{"compound": "ilmenite-type calcium stannate", "system": "Ag_Sn, substituted fraction x = 1/6", "method": "PBEsol", "total spin moment ms of the cell [μB]": 1, "largest local magnetic moment (spin contribution) [μB]": 0.283}